[DFT (PBEsol)] rhombohedral BaAl2ZrO6 (space group R32): formation energy = -2.98 eV/atom
[DFT (PBEsol)] hexagonal BaPt2Si (space group P63/mmc): density of states within about 0.2 eV of the Fermi level = 0.497 states/eV per atom, shear modulus (Hill average) = 27.29 GPa, Young's modulus (Hill average) = 74.22 GPa, elastic constant C11 = 151.9 GPa, elastic constant C12 = 87.83 GPa, elastic constant C13 = 55.42 GPa